DFT results

Compound, Case, Functional, Remark, Result
InGaZnO₄ quenched into the amorphous state at 3 K ps⁻¹, "In atom (neighbours O at 2.05, 2.07, 2.08, 2.20 and 2.29 Å; nearest metal Zn at 3.15 Å; 2.67 Å from the defect) at interstitial H (charge +1; as a hydroxyl; nearest metals In at 2.5 Å, In at 2.7 Å, In at 2.7 Å, Zn at 2.7 Å and Ga at 2.7 Å)", HSE06 on r²SCAN geometries, "such values missed their lab check, which had only other elements; a learned potential made the glass", ¹¹⁵In quadrupolar coupling constant C_Q 379 MHz; electric field gradient asymmetry parameter 0.66
amorphous In-Ga-Zn-O (In:Ga:Zn = 4:2:3), "In atom (bonded to 5 O; 3.93 Å from the defect) at an O vacancy holding one H (charge -1; as H on metal; the missing O was bonded to 1 In, 1 Ga and 1 Zn; nearest metals Ga at 1.4 Å, In at 1.8 Å, Zn at 2.2 Å, In at 3.2 Å and Zn at 3.3 Å)", LAK on r²SCAN geometries, "such values missed their lab check, which had only other elements; a learned potential made the glass; it may ionize in a larger cell; metals trap two of the electrons, and in HSE06 such forms are almost never as stable as charge +1", ¹¹⁵In quadrupolar coupling constant C_Q -243 MHz